First-principles data

Crystal, Space group, System, Method, Volume [Å³ per atom]
CHf4N4Ti, #160, +1.5% uniaxial strain along [11-20], SevenNet-l3i5 (machine-learned potential), 11.5